HSE06 hybrid DFT run on PtCu3 (P63/mmc), Ga_Pt defect, 25% Ga finished: density of states within about 0.4 eV of the Fermi level = 0.243 states/eV per atom
r2SCAN meta-GGA run on Hf2Zr3TiFeSe2 (Cm) finished: density of states within about 0.4 eV of the Fermi level = 0.694 states/eV per atom, energy of mixing from Hf3Zr3FeSe2 and Zr3Ti3FeSe2 in the P31m structure = 22.67 meV/atom
optB88-vdW run on SrAu2AgZn2 (P-3m1) finished: density of states within about 0.2 eV of the Fermi level = 0.376 states/eV per atom
r2SCAN meta-GGA run on cementite-type Cr3C finished: calculated band gap = 0.00 eV
SevenNet-l3i5 (machine-learned potential) run on V3S4 (P63/m), I_S defect (4-fold site), 1 in 16 finished: substitution energy = 1.53 eV
DFT (PBEsol) run on Hf2TiGa2 (P4/mbm), (100) surface, 10.4 Å film finished: net moment = 0.29 μB per atom
r2SCAN meta-GGA run on CuIrS2 (P21/m) finished: calculated widest gap near the Fermi level = 1.127 eV, calculated gap between filled and empty levels = 1.127 eV
PET-OMat-S (machine-learned potential) run on CdSe (Fm-3m), Te substituting for Se, 1 in 27 finished: substitution energy = 0.53 eV
PBEsol+D3(BJ) run on Ga3AlN4 (I-42m), Vac_Ga⁰ defect (site 2 of 2), 32-atom cell, from the pure elements (remark: doubtful: it includes the strain energy of another functional's geometry) finished: defect formation energy = 7.78 eV
HSE06 hybrid DFT run on MgAgF4 (P21/c), (001) surface plane, 13.5 Å film finished: density of states within about 0.2 eV of the Fermi level = 0.292 states/eV per atom
DFT (PBEsol) run on Sc3Ru2Ir, (10-10) film, about 8 Å thick ({211} on the underlying cubic axes), with Rh for the outermost Ir finished: mean distance to the nearest neighbour = 2.630 Å, height between the outermost atoms = 6.384 Å, distance from a replaced site to the nearest atom of the rest of the film = 2.555 Å
SOGGA run on Cu7Al (R-3m) (remark: doubtful: it includes the strain energy of another functional's geometry) finished: energy of formation = 0.00 eV per atom
DFT (PBEsol) run on ZrTa5C6 (Cmmm), (010) surface plane, 13.4 Å film finished: work function = 3.76 eV
HSE06 hybrid DFT run on Ti3Ir2Sn3 (P-62m), Sc_Ti defect, 1 in 9 finished: substitution energy = -0.60 eV
HSE06 hybrid DFT run on Mg3CdS3Se (Pmmm) finished: energy of formation = -1.27 eV per atom
r2SCAN meta-GGA run on Ta4NbW5 (P4/mmm), Hf_Nb defect, 1 in 4 finished: lattice constant a = 3.230 Å, lattice constant c = 16.16 Å, mean distance from the doped site to its 8 nearest neighbours = 2.828 Å, change in volume per atom = 0.397 %
HSEsol run on FeNi5 (Cmmm), (010) surface plane, 20.8 Å film finished: density of states within about 0.2 eV of the Fermi level = 0.284 states/eV per atom, spin polarisation near the Fermi level = -15.78 %, largest spin moment on one atom = 3.453 μB
vdW-DF-cx run on Mg3Sc3Pd2Au, (10-10)-oriented slab, about 12 Å thick (on the ordered crystal's own axes), with In for the outermost Mg finished: work function = 3.37 eV
BLYP run on Mg4STe3 (Pmm2), As_S defect, 1 in 4 finished: net spin moment of the cell = 0.997 μB, largest spin moment on one atom = 0.292 μB
DFT (PBEsol) run on CoPd2 (Immm), (110) surface plane, 10.9 Å film finished: net moment = 0.89 μB per atom
DFT (PBEsol) run on YCoAl5 (P4/mmm), Al_Co⁰ defect, 28-atom cell, from the pure elements finished: defect formation energy = 2.66 eV
HSE06 hybrid DFT run on Sr14CaMg (P4/mmm), neutral Sr vacancy (site 4 of 5), 32-atom cell finished: density of states within about 0.4 eV of the Fermi level = 1.065 states/eV per atom
DFT (PBEsol) run on Hf5In3 (Cmmm), Vac_Hf⁰ defect (site 1 of 3), 32-atom cell finished: density of states within about 0.4 eV of the Fermi level = 0.798 states/eV per atom
r2SCAN meta-GGA run on MoPtNi2 (I-4m2), (100) surface, 5.4 Å film finished: mean distance to the nearest neighbour = 2.521 Å, distance between the film's outermost nuclei = 3.570 Å, shortest distance between two atoms = 2.501 Å